First-principles data

Calculations on the gas-phase reaction Ru(acac)2(CO)2 + C6H5OH → Ru(OC6H5)(acac)(CO)2 + Hacac (second reactant: a molecular model of a phenolic hydroxyl; surface modeled: an oxidised carbon mask, or a resist; Hacac: acetylacetone (enol), acac: acetylacetonate) with PW6B95-D3(BJ)//ωB97X-D3(BJ) (remark: not checked against measurements; the new group bends back onto the metal, which a surface may not allow) yield a molar reaction enthalpy Δ$_r$H at T = 298 K of 108.7 kJ mol⁻¹.

Calculations on MgZnO$_2$ (space group 26, Pmc2₁) with an Ce concentration of 6.6×10²⁰ cm⁻³ on Zn sites (3.12% of them) (ordered alloy, periodic array of neutral dopants, at the undoped r2SCAN lattice, no spin-orbit coupling) with DFT (r2SCAN) (remark: not checked against measurements; its carriers are neither clearly free nor bound) yield a change in energy with doping of the lowest level split from the top of the valence band, for majority spin of -0.079 eV, a spectral weight of the lowest component of the split valence band maximum in the majority-spin channel of 35 %, a dopant-induced shift ΔE of the second-lowest sublevel of the majority-spin valence-band edge of 0.024 eV and a host VBM character of the second-lowest VBM-derived majority-spin level of 57 %.